When ordered In₀.₂Ga₀.₈P₀.₆Sb₀.₄ (R3m) ((0001) in-plane biaxial strain of -1.5%) is calculated with PET-OMAD-S+D3(BJ) (machine-learned potential) (remark: without LO-TO splitting), the ω_max(Γ) is 370 cm⁻¹.
We ran DFT-PBEsol on NbRh (P2/m) (at 12 GPa) (remark: without LO-TO splitting) and found that its ω_max(Γ) is 242 cm⁻¹.
We ran DFT-PBEsol on BeZnGe2N4 (I-4) (remark: without LO-TO splitting) and found that its ω_max(Γ) is 746 cm⁻¹.
We ran DFT-PBEsol on MgTa₂O₆ (C2/m) (remark: without LO-TO splitting) and found that its ω_max(Γ) is 854 cm⁻¹.
When HfW (Fd3̄m) is calculated with DFT-HSE06 (remark: without LO-TO splitting), the ω_max(Γ) is 165 cm⁻¹.
We ran HSE06+D3 on GeCl₃ (R3̄) (remark: without LO-TO splitting) and found that its ω_max(Γ) is 434 cm⁻¹.
We ran DFT-HSE06 on ScIrNiIn (F-43m) (remark: without LO-TO splitting) and found that its ω_max(Γ) is 248 cm⁻¹.
We ran N12 on CuAgZn2 (Fm-3m) (remark: without LO-TO splitting) and found that its ω_max(Γ) is 175 cm⁻¹.